compound	case	theory	remark	binding energy (positive if bound) relative to 3 separate atoms of interstitial H 7.0 Å into the 4H-SiC (Fermi level at the VBM of 4H-SiC) [eV]
Si vacancy with added 3 H near the interface of SiO2 on the polar faces of 4H-SiC	3.2 Å into the 4H-SiC from interface 1, the Si face, (0001), of 4H-SiC against SiO2	r²SCAN	one site in one model; the defect moves or rebonds away from this site; not checked against measurements	5.99